hexagonal diamond Si (+1% uniaxial strain along [1-100]) was studied in SCC-DFTB (tight binding), where its elastic strain energy equals 1.019 meV per atom and its uniaxial stress σ (positive in tension) equals 1.602 GPa.

Cs4SnPI3 in P-6m2 (+1.5% uniaxial strain along [0001]) was studied in GGA-PBE (remark: doubtful), where its elastic strain energy equals 1.782 meV per atom.